{"formula": "amorphous InGaZnO4 cooled from the melt at 270 K/ps", "case": "O atom (neighbours Ga at 1.84 Å (which has 4 O), Zn at 1.99 Å (4 O), Zn at 2.04 Å (4 O); 1.84 Å from the defect) at an O vacancy with one H 4.0 Å away (charge +1; as H on metal; the missing O was bonded to 1 In and 2 Zn; the metals nearest to the vacant site are Zn at 1.8 Å, In at 2.2 Å, Zn at 2.3 Å, In at 2.8 Å and Ga at 3.1 Å)", "xc": "LAK ΔSCF on r²SCAN geometries", "remark": "not checked against measurements; a learned potential made the glass; includes a lasting rearrangement of the glass; without the cell's charged background, about 0.2 eV higher per unit of positive charge", "O 1s core-level binding energy shift relative to the O average in the defect-free film [eV]": 0.04}